Formula	Functional	Al–C distance in the transition state, breaking bond [Å]	ν_imag of the transition state (magnitude, slab frozen) [cm-1]	Q_ads^TS (Bader, net) [e]	Zero-point energy correction to the forward activation energy [eV]
surface reaction Al(C2H5)2F_ads → Al(C2H5)F_ads + C2H5_ads on Ni2Al3(10-11), Al termination	rev-vdW-DF2	2.48	54	-1.03	0.00
the reaction Al(CH3CH(CH2)CH3)Cl2* → AlCl2* + CH3CH(CH2)CH3* on Al/Cu-terminated η2-CuAl(001) (axes b < c < a)	rev-vdW-DF2	2.80	41	-0.58	-0.04